First-principles data

TaNbO5 (No. 11) (-1.2% uniaxial strain along [010]) was studied in DFT (PBE), where its electron band mass equals 0.72 mₑ.

WMoTe4 (P-6m2) was studied in DFT (PBE) (remark: doubtful: it includes the strain energy of another functional's geometry), where its heat of formation equals -0.1 eV per atom.